Simulation summary

hexagonal LaFBr2 (space group P6_3/mmc) (+0.75% uniaxial deformation along [11-20]) was studied in DSH (remark: doubtful: the result may owe much to the strain of another method's geometry), where its theoretical VBM–CBM gap equals 6.4 eV.